ScAgSe2 [P-421m, no. 113] was studied in r²SCAN+D3(BJ)-ATM, where its mh* (harmonic average over directions) equals 0.473 mₑ. TlPbGaCl6 [P3, no. 143] was studied in PBEsol, where its V/N equals 26.1 A^3/atom. Within rVV10, Hg4Br5ClI2 [Fmm2, no. 42] is found to have a V/N of 34.6 A^3/atom. IrPTe [P213, no. 198] was studied in LDA, where its bulk modulus equals 184 GPa. In experiments on unstrained AlP (zincblende, F-43m), the zone-centre TO phonon is 54.5 meV. zinc-blende AlP (+3.6% axial strain along [111] at fixed cross-section) was studied in r2SCAN (remark: without LO-TO splitting), where its highest phonon wavenumber at q = 0 (without LO–TO splitting) equals 425 cm⁻¹. Within PBEsol, Cd4SSe2Te [I-4, no. 82] is found to have a formation energy of -0.53 eV/atom. SrPtO3 [P63mc] (on the lattice of SrNiO3) was studied in LMBJ, where its computed band gap equals 1.15 eV. TaNbBi2O10 [Amm2, no. 38] was studied in HISS, where its V/N equals 17.8 A^3/atom. V3CuN [Pm-3m] was studied in LAK, where its electronic density of states near the Fermi level (within about 0.2 eV) equals 0.976 states/eV per atom. Within PBEsol, MgK2ZnH4F2 [I4/mmm, no. 139] is found to have a bulk modulus of 44 GPa. Within r²SCAN+D3(BJ), Sc2S3 [R-3, no. 148] (at 1.5 GPa) (remark: without LO-TO splitting) is found to have a highest phonon wavenumber at q = 0 (without LO–TO splitting) of 370 cm⁻¹. Ga4N3As [P3m1, no. 156] was studied in PET-MAD-S 1.6 (machine-learned potential), where its V/N equals 13.7 A^3/atom.